Simulation summary

With binary-encounter-Bethe (BEB) theory on G0W0 levels//ωB97X-D3(BJ), we obtain for gaseous Ge(tBu)Cl3 (name: (tert-butyl)trichlorogermane) (remark: not checked against measurements) a total electron-impact ionization cross section at 12 eV of 0.242 Å², a total electron-impact ionization cross section at 15 eV of 2.88 Å², a total electron-impact ionization cross section at 20 eV of 8.78 Å², a total electron-impact ionization cross section at 30 eV of 17.0 Å², a total electron-impact ionization cross section at 50 eV of 23.5 Å² and a total electron-impact ionization cross section at 70 eV of 24.6 Å².
With binary-encounter-Bethe (BEB) theory on Hartree-Fock orbitals with an ωB97M-V threshold, we obtain for gaseous MoCl5(NCO) (name: pentachloro(isocyanato)molybdenum) (remark: not checked against measurements) a total electron-impact ionization cross section at 12 eV of 0.128 Å² and a total electron-impact ionization cross section at 15 eV of 1.91 Å².
Calculations on gaseous InMe(OH)2 (name: dihydroxo(methyl)indium) with binary-encounter-Bethe (BEB) theory on G0W0 levels//ωB97X-D3(BJ) (remark: not checked against measurements) yield a total electron-impact ionization cross section at 12 eV of 0.300 Å², a total electron-impact ionization cross section at 15 eV of 1.39 Å², a total electron-impact ionization cross section at 20 eV of 3.75 Å², a total electron-impact ionization cross section at 30 eV of 7.16 Å², a total electron-impact ionization cross section at 50 eV of 10.5 Å² and a total electron-impact ionization cross section at 70 eV of 11.5 Å².
Calculations on gaseous ZnCl2(py) (name: dichloro(pyridine)zinc) with binary-encounter-Bethe (BEB) theory on Hartree-Fock orbitals with an ωB97M-V threshold (remark: not checked against measurements) yield a total electron-impact ionization cross section at 12 eV of 0.685 Å² and a total electron-impact ionization cross section at 15 eV of 3.14 Å².
Calculations on gaseous ZrCl3(dmae) (name: trichloro(2-dimethylaminoethoxo)zirconium) with binary-encounter-Bethe (BEB) theory on G0W0 levels//ωB97X-D3(BJ) (remark: not checked against measurements) yield a total electron-impact ionization cross section at 12 eV of 0.574 Å², a total electron-impact ionization cross section at 15 eV of 4.03 Å², a total electron-impact ionization cross section at 20 eV of 10.6 Å², a total electron-impact ionization cross section at 30 eV of 20.1 Å², a total electron-impact ionization cross section at 50 eV of 27.8 Å² and a total electron-impact ionization cross section at 70 eV of 29.5 Å².
Calculations on gaseous ZnCl(OH) (name: chloro(hydroxo)zinc) with binary-encounter-Bethe (BEB) theory on G0W0 levels//ωB97X-D3(BJ) (remark: not checked against measurements) yield a total electron-impact ionization cross section at 12 eV of 0.0448 Å², a total electron-impact ionization cross section at 15 eV of 0.967 Å², a total electron-impact ionization cross section at 20 eV of 2.61 Å², a total electron-impact ionization cross section at 30 eV of 5.05 Å², a total electron-impact ionization cross section at 50 eV of 7.31 Å² and a total electron-impact ionization cross section at 70 eV of 7.99 Å².
With binary-encounter-Bethe (BEB) theory on G0W0 levels//ωB97X-D3(BJ), we obtain for gaseous Sc(NCO)3 (name: tris(isocyanato)scandium) (remark: not checked against measurements) a total electron-impact ionization cross section at 12 eV of 0.261 Å², a total electron-impact ionization cross section at 15 eV of 1.58 Å², a total electron-impact ionization cross section at 20 eV of 4.77 Å², a total electron-impact ionization cross section at 30 eV of 10.0 Å², a total electron-impact ionization cross section at 50 eV of 15.0 Å² and a total electron-impact ionization cross section at 70 eV of 16.7 Å².
With binary-encounter-Bethe (BEB) theory on G0W0 levels//ωB97X-D3(BJ), we obtain for gaseous VF4 (name: vanadium tetrafluoride) (remark: not checked against measurements; a structure keeps a stray imaginary mode) a total electron-impact ionization cross section at 12 eV of 0.0127 Å², a total electron-impact ionization cross section at 15 eV of 0.0653 Å², a total electron-impact ionization cross section at 20 eV of 1.05 Å², a total electron-impact ionization cross section at 30 eV of 3.41 Å², a total electron-impact ionization cross section at 50 eV of 5.97 Å² and a total electron-impact ionization cross section at 70 eV of 7.15 Å².
With binary-encounter-Bethe (BEB) theory on G0W0 levels//ωB97X-D3(BJ), we obtain for gaseous SiMe(OH)3 (name: trihydroxy(methyl)silane) (remark: not checked against measurements) a total electron-impact ionization cross section at 12 eV of 0.0313 Å², a total electron-impact ionization cross section at 15 eV of 0.834 Å², a total electron-impact ionization cross section at 20 eV of 3.20 Å², a total electron-impact ionization cross section at 30 eV of 6.97 Å², a total electron-impact ionization cross section at 50 eV of 10.5 Å² and a total electron-impact ionization cross section at 70 eV of 11.5 Å².
With binary-encounter-Bethe (BEB) theory on G0W0 levels//ωB97X-D3(BJ), we obtain for gaseous IrO2F (name: fluorodioxoiridium) (remark: not checked against measurements) a total electron-impact ionization cross section at 12 eV of 0.0859 Å², a total electron-impact ionization cross section at 15 eV of 0.595 Å², a total electron-impact ionization cross section at 20 eV of 2.24 Å², a total electron-impact ionization cross section at 30 eV of 5.02 Å², a total electron-impact ionization cross section at 50 eV of 7.75 Å² and a total electron-impact ionization cross section at 70 eV of 8.71 Å².
Calculations on gaseous HfF4(SMe2) (name: (dimethyl sulfide)tetrafluorohafnium) with binary-encounter-Bethe (BEB) theory on G0W0 levels//ωB97X-D3(BJ) (remark: not checked against measurements) yield a total electron-impact ionization cross section at 12 eV of 0.181 Å², a total electron-impact ionization cross section at 15 eV of 0.890 Å², a total electron-impact ionization cross section at 20 eV of 4.31 Å², a total electron-impact ionization cross section at 30 eV of 9.95 Å², a total electron-impact ionization cross section at 50 eV of 15.3 Å² and a total electron-impact ionization cross section at 70 eV of 17.1 Å².
With binary-encounter-Bethe (BEB) theory on G0W0 levels//ωB97X-D3(BJ), we obtain for gaseous C3F6 (name: hexafluoropropene) (remark: not checked against measurements) a total electron-impact ionization cross section at 12 eV of 0.0588 Å², a total electron-impact ionization cross section at 15 eV of 0.274 Å², a total electron-impact ionization cross section at 20 eV of 1.35 Å², a total electron-impact ionization cross section at 30 eV of 4.66 Å², a total electron-impact ionization cross section at 50 eV of 8.64 Å² and a total electron-impact ionization cross section at 70 eV of 10.4 Å².
Calculations on gaseous Mo(SiH3)F5 (name: pentafluoro(silyl)molybdenum) with binary-encounter-Bethe (BEB) theory on G0W0 levels//ωB97X-D3(BJ) (remark: not checked against measurements) yield a total electron-impact ionization cross section at 12 eV of 0.0971 Å², a total electron-impact ionization cross section at 15 eV of 0.561 Å², a total electron-impact ionization cross section at 20 eV of 3.05 Å², a total electron-impact ionization cross section at 30 eV of 7.63 Å², a total electron-impact ionization cross section at 50 eV of 12.0 Å² and a total electron-impact ionization cross section at 70 eV of 13.6 Å².
With binary-encounter-Bethe (BEB) theory on G0W0 levels//ωB97X-D3(BJ), we obtain for gaseous BCl2(OtBu) (name: (tert-butoxy)dichloroborane) (remark: not checked against measurements) a total electron-impact ionization cross section at 12 eV of 0.149 Å², a total electron-impact ionization cross section at 15 eV of 1.99 Å², a total electron-impact ionization cross section at 20 eV of 6.74 Å², a total electron-impact ionization cross section at 30 eV of 13.8 Å², a total electron-impact ionization cross section at 50 eV of 19.7 Å² and a total electron-impact ionization cross section at 70 eV of 21.0 Å².
Calculations on gaseous GaBr3(C2H4) (name: tribromo(ethylene)gallium) with binary-encounter-Bethe (BEB) theory on G0W0 levels//ωB97X-D3(BJ) (remark: not checked against measurements) yield a total electron-impact ionization cross section at 12 eV of 1.07 Å², a total electron-impact ionization cross section at 15 eV of 4.32 Å², a total electron-impact ionization cross section at 20 eV of 9.38 Å², a total electron-impact ionization cross section at 30 eV of 15.7 Å², a total electron-impact ionization cross section at 50 eV of 20.2 Å² and a total electron-impact ionization cross section at 70 eV of 20.7 Å².
With binary-encounter-Bethe (BEB) theory on G0W0 levels//ωB97X-D3(BJ), we obtain for gaseous ZnCl(OiPr) (name: chloro(isopropoxo)zinc) (remark: not checked against measurements) a total electron-impact ionization cross section at 12 eV of 0.307 Å², a total electron-impact ionization cross section at 15 eV of 1.85 Å², a total electron-impact ionization cross section at 20 eV of 5.29 Å², a total electron-impact ionization cross section at 30 eV of 10.4 Å², a total electron-impact ionization cross section at 50 eV of 14.9 Å² and a total electron-impact ionization cross section at 70 eV of 16.1 Å².